First-principles data

According to r2SCAN on r2SCAN+rVV10 geometries, an unsupported 8-cation-layer (011) slab cleaved from ferroelectric o-ZrO2 (Pca21) (polar along c, unpassivated, lateral cell optimized, areas and face polarities as cut) (remark: not checked against measurements) has a bulk energy of the parent phase with respect to monoclinic P21/c bulk of 50.0 meV per cation.
At the r2SCAN on r2SCAN+rVV10 geometries level, a free-standing (100) film of 3 cation layers cut from tetragonal (P42/nmc) Hf0.5Zr0.5O2 (indexed on a 3.6 × 3.6 × 5.2 Å cell, Hf and Zr in alternate planes, bare) (remark: not checked against measurements) shows a bulk energy of the parent phase with respect to monoclinic P21/c bulk of 113.7 meV per cation.
At the LDA on r2SCAN+rVV10 geometries level, an isolated slab with 5 metal-atom layers built from bulk P42/nmc HfO2 in the (101) orientation (indexing cell 3.6 Å × 3.6 Å × 5.2 Å, NH3 uptake of 1 per 45 Å² per side) (remark: not checked against measurements) shows a bulk energy of the parent phase with respect to monoclinic P21/c bulk of 114.6 meV per cation.